According to one-shot HSE06 on r2SCAN+rVV10 orbitals and geometries, a vacuum-separated HfO$_2$ (011) slab containing 8 cation planes and constructed from the non-centrosymmetric orthorhombic structure (space group Pca2_1) (polar axis along c, 1 HF adsorbed on each surface per 37 Å² cell) (remark: not checked against measurements; it may have no barrier to the lower form; sensitive to the arrangement of H; only metastable; the k-mesh can miss a band edge) has an electron affinity (from the bulk band edge, polarization's positive face) of 1.48 eV and an electron affinity (from the bulk band edge, polarization's negative face) of 3.74 eV.
According to one-shot HSE06 on r2SCAN+rVV10 orbitals and geometries, an unsupported ($\bar{1}$11) nanosheet comprising 5 cationic layers of m-ZrO$_2$ (P21/c) (adsorbate-free) (remark: not checked against measurements; the k-mesh can miss a band edge) has an electron affinity (from the bulk band edge, mean of both faces) of 2.58 eV.